Calculated properties

At the r2SCAN+U level, MnFe₂VSb(PO₄)₆ [R3] shows a shear modulus of 43 GPa and a Young's modulus of 103 GPa.

According to r²SCAN, TaMoS₄ [Pmma] has a shear modulus of 28 GPa and a Young's modulus of 68 GPa.

According to r²SCAN, CaFeB₄ [Pbam] has a shear modulus of 184 GPa and a Young's modulus of 414 GPa.

According to r²SCAN, MoTeO₆ [P-1] has a shear modulus of 86 GPa and a Young's modulus of 191 GPa.

According to r²SCAN, Sm₆Ge₂RuS₁₄ [P3] has a shear modulus of 35 GPa and a Young's modulus of 90 GPa.

According to r2SCAN+U, Mg₂Fe₃RhO₈ [R-3m] has a shear modulus of 66 GPa and a Young's modulus of 176 GPa.

According to r2SCAN+U, Lu6CoV5O24 [I-4] has a shear modulus of 66 GPa and a Young's modulus of 174 GPa.

According to r²SCAN, W₇Ge [P4/nmm] has a shear modulus of 162 GPa and a Young's modulus of 409 GPa.

According to r2SCAN+rVV10, Li₄Sr₃Mg₂Sb₂S₄ [P-3m1] has a shear modulus of 29 GPa and a Young's modulus of 70 GPa.

At the r2SCAN+rVV10 level, Ba₂AgBiTe [P6₃/mmc] shows a shear modulus of 23 GPa and a Young's modulus of 57 GPa.

At the r²SCAN level, Sr₂Mg₂As₂Se [R-3m] shows a shear modulus of 36 GPa and a Young's modulus of 88 GPa.

According to r²SCAN, MgSi10B2O24 [Cm] has a shear modulus of 21 GPa and a Young's modulus of 49 GPa.

According to r²SCAN, Mg2Ti3N2 [P63/mmc] has a shear modulus of 73 GPa and a Young's modulus of 180 GPa.

According to r2SCAN+rVV10, Li₂PbTeO₆ [R3] has a shear modulus of 32 GPa and a Young's modulus of 84 GPa.

At the r²SCAN level, CaCeTiN₃ [C2/c] shows a shear modulus of 53 GPa and a Young's modulus of 135 GPa.

At the r²SCAN level, KCuHfSe₃ [Pnma] shows a shear modulus of 19 GPa and a Young's modulus of 49 GPa.

According to r²SCAN, Sc₂PtIn [Fm-3m] has a shear modulus of 29 GPa and a Young's modulus of 79 GPa.

According to r2SCAN+rVV10, PbO [Aem2] has a shear modulus of 15 GPa and a Young's modulus of 38 GPa.

According to r2SCAN+rVV10, ZnAl2SnP4 [I-4] has a shear modulus of 47 GPa and a Young's modulus of 120 GPa.

At the r²SCAN level, NiPt₂Sb₃ [P6₃/mmc] shows a shear modulus of 39 GPa and a Young's modulus of 105 GPa.

According to r2SCAN+rVV10, BiAuS2 [P3121] has a shear modulus of 15 GPa and a Young's modulus of 38 GPa.

At the r²SCAN level, Pd₂PtSe [Cmcm] shows a shear modulus of 20 GPa and a Young's modulus of 57 GPa.

At the r2SCAN+rVV10 level, Sr₆Zn₂As₂Se₅ [R-3m] shows a shear modulus of 33 GPa and a Young's modulus of 81 GPa.

At the LDA level, Ni₃Ga₂Sb [P6/mmm] shows a shear modulus of 68 GPa and a Young's modulus of 179 GPa.